First-principles data

compound  space group  case  functional  remark  result
CuAl2  I4/mcm  free-standing 1.84 nm thick (110) film, 17 atomic layers, both faces Al-terminated and cut 1.35 Å above the next Al layer, with 4.9 H atoms/nm² adsorbed in an ordered layer on the top face, 300 K, current along [001]  PBEsol on rescaled r2SCAN geometries  not checked against measurements  ballistic electrical conductance per unit transverse length 17.5 G₀/nm; ballistic conductance normalised to cross-sectional area 0.738 ×10¹⁵ S/m²; conductance per unit cross section relative to bulk in the ballistic limit 0.645; σ/σ_bulk in the constant relaxation time approximation with τ = τ_bulk 0.471; ballistic conductance normalised by that of the bare film for the same transport direction 0.849
Mo (molybdenum)  Im-3m, cubic  isolated 4.01 nm thick (110) slab, 18 atomic layers thick, [1-1-1] transport direction, T = 300 K  RPBE on rescaled r2SCAN geometries  not checked against measurements  ballistic electrical conductance per unit transverse length 64.4 G₀/nm; ballistic conductance normalised to cross-sectional area 1.23 ×10¹⁵ S/m²; conductance per unit cross section relative to bulk in the ballistic limit 1.01; σ/σ_bulk in the constant relaxation time approximation with τ = τ_bulk 0.904
NiSi (nickel monosilicide)  Pnma, orthorhombic  isolated 0.77 nm thick (100) slab, 12 atomic planes, Si termination top and bottom, bulk-truncated d12(Si–Ni) = 0.87 Å, 300 K, I ∥ [010]  r2SCAN  not checked against measurements  ballistic conductance per unit width at E − EF = -0.2 eV 7.69 G₀/nm; ballistic conductance per unit width at E − EF = -0.1 eV 6.81 G₀/nm; ballistic conductance per unit width at E − EF = +0.1 eV 6.02 G₀/nm; ballistic conductance per unit width at E − EF = +0.2 eV 5.84 G₀/nm
Rh (metallic rhodium)  Fm-3m, cubic  isolated 0.88 nm thick (111) slab, 4 atomic layers thick, [1-21] transport direction, T = 300 K  PBEsol + non-self-consistent spin-orbit coupling on rescaled r2SCAN geometries  not checked against measurements  ballistic conductance per unit width at E − EF = -0.2 eV 21.9 G₀/nm; ballistic conductance per unit width at E − EF = -0.1 eV 21.3 G₀/nm; ballistic conductance per unit width at E − EF = +0.1 eV 19.6 G₀/nm; ballistic conductance per unit width at E − EF = +0.2 eV 19.5 G₀/nm